Hole carriers in Cr2ZnBaO8 (space group R-3, no. 148) was studied in r2SCAN + spin-orbit coupling, where its Seebeck coefficient at 300 K and a carrier concentration of 1e+18 cm⁻³ equals 783 μV K⁻¹, its Seebeck coefficient at 300 K and a carrier concentration of 1e+19 cm⁻³ equals 585 μV K⁻¹, its Seebeck coefficient at 300 K and a carrier concentration of 1e+20 cm⁻³ equals 386 μV K⁻¹ and its Seebeck coefficient at 300 K and a carrier concentration of 1e+21 cm⁻³ equals 187 μV K⁻¹.
Hole carriers in Zn2CdS3 (space group Cc, no. 9) was studied in r2SCAN + spin-orbit coupling, where its Seebeck coefficient at 300 K and a carrier concentration of 1e+18 cm⁻³ equals 590 μV K⁻¹, its Seebeck coefficient at 300 K and a carrier concentration of 1e+19 cm⁻³ equals 393 μV K⁻¹, its Seebeck coefficient at 300 K and a carrier concentration of 1e+20 cm⁻³ equals 210 μV K⁻¹ and its Seebeck coefficient at 300 K and a carrier concentration of 1e+21 cm⁻³ equals 70 μV K⁻¹.
Within HSE06 + spin-orbit coupling, negative charge carriers (e⁻) in Hg2MgSe3 (space group Imm2, no. 44) is found to have a Seebeck coefficient at 300 K and a carrier concentration of 1e+18 cm⁻³ of -195 μV K⁻¹ and a Seebeck coefficient at 300 K and a carrier concentration of 1e+19 cm⁻³ of -64 μV K⁻¹.
Within r2SCAN + spin-orbit coupling, holes in Cu2MoTe4 (space group I-42m) (remark: The undoped crystal's own electrons and holes change the coefficient by 10 μV/K or more up to 10¹⁹ per cm³ at 600 K and up to 10²⁰ at 900 K, and the second set's often at heavier doping and lower temperature too. Those values hang on the gap, and on giving electrons and holes the same relaxation time. r2SCAN usually makes a gap too narrow. HSE06 gives these bands a gap of 0.71 eV) is found to have a Seebeck coefficient at 300 K and a carrier concentration of 1e+18 cm⁻³ of 468 μV K⁻¹, a Seebeck coefficient at 300 K and a carrier concentration of 1e+19 cm⁻³ of 276 μV K⁻¹, a Seebeck coefficient at 300 K and a carrier concentration of 1e+20 cm⁻³ of 123 μV K⁻¹ and a Seebeck coefficient at 300 K and a carrier concentration of 1e+21 cm⁻³ of 42 μV K⁻¹.
Within r2SCAN + spin-orbit coupling, hole carriers in CuErSrS3 (space group Cmcm, no. 63) is found to have a Seebeck coefficient at 300 K and a carrier concentration of 1e+18 cm⁻³ of 531 μV K⁻¹, a Seebeck coefficient at 300 K and a carrier concentration of 1e+19 cm⁻³ of 337 μV K⁻¹, a Seebeck coefficient at 300 K and a carrier concentration of 1e+20 cm⁻³ of 174 μV K⁻¹ and a Seebeck coefficient at 300 K and a carrier concentration of 1e+21 cm⁻³ of 71 μV K⁻¹.
Within r2SCAN + spin-orbit coupling, negative charge carriers (e⁻) in Ba2ZnScB3O9 (space group P-1, no. 2) is found to have a Seebeck coefficient at 300 K and a carrier concentration of 1e+18 cm⁻³ of -445 μV K⁻¹, a Seebeck coefficient at 300 K and a carrier concentration of 1e+19 cm⁻³ of -252 μV K⁻¹, a Seebeck coefficient at 300 K and a carrier concentration of 1e+20 cm⁻³ of -91 μV K⁻¹ and a Seebeck coefficient at 300 K and a carrier concentration of 1e+21 cm⁻³ of -8 μV K⁻¹.
Within r2SCAN + spin-orbit coupling, hole carriers in AlCuSeS (space group Cc, no. 9) is found to have a Seebeck coefficient at 300 K and a carrier concentration of 1e+18 cm⁻³ of 511 μV K⁻¹, a Seebeck coefficient at 300 K and a carrier concentration of 1e+19 cm⁻³ of 317 μV K⁻¹, a Seebeck coefficient at 300 K and a carrier concentration of 1e+20 cm⁻³ of 151 μV K⁻¹ and a Seebeck coefficient at 300 K and a carrier concentration of 1e+21 cm⁻³ of 72 μV K⁻¹.
Negative charge carriers (e⁻) in YSc3B4O12 (space group R32, no. 155) was studied in r2SCAN + spin-orbit coupling (remark: The electrons are so heavy that they may hop rather than move in bands, which the calculation assumes), where its Seebeck coefficient at 300 K and a carrier concentration of 1e+18 cm⁻³ equals -790 μV K⁻¹, its Seebeck coefficient at 300 K and a carrier concentration of 1e+19 cm⁻³ equals -592 μV K⁻¹, its Seebeck coefficient at 300 K and a carrier concentration of 1e+20 cm⁻³ equals -393 μV K⁻¹ and its Seebeck coefficient at 300 K and a carrier concentration of 1e+21 cm⁻³ equals -192 μV K⁻¹.